First-principles data

Compound & System & Theory & Remark & Result \\
\hline
short-circuited W(110)/Hf$_{0.5}$Zr$_{0.5}$O$_{2}$(001)/W(110) capacitor with a polar Pca2_1 film & 8 cation planes thick, ordered alloy, bcc W strained to fit the film, abrupt single-domain model, polarization counted from cubic fluorite, with Nb in place of all the outermost cations and 1/2 O added for each outermost cation at its top interface, at the top electrode & r2SCAN+rVV10 & this method missed its lab check; includes any change in the interface's bonding & change in electron barrier height on polarisation reversal (pointing away from the electrode minus towards it) 0.20 eV; electron barrier for polarization away from the electrode minus that for polarization toward it, with the difference scaled to a thick film 0.19 eV; effective electrode screening length (λ$_{eff}$) 0.015 Å \\
melt-quenched amorphous InGaZnO$_{4}$ (quench rate 270 K/ps) & O atom (bonded to 1 In, 2 Ga and 1 Zn; 3.94 Å from the defect) at interstitial H (charge -1; as a hydroxyl; nearest metals Zn at 2.6 Å, In at 2.6 Å, In at 2.7 Å, Ga at 3.0 Å and In at 3.4 Å) & r2SCAN meta-GGA & such values missed their lab check; a learned potential made the glass; metals trap two of the electrons, and in HSE06 such forms are almost never as stable as charge +1 & ¹⁷O QCC (C_Q) 3.38 MHz; η$_{Q}$ 0.74 \\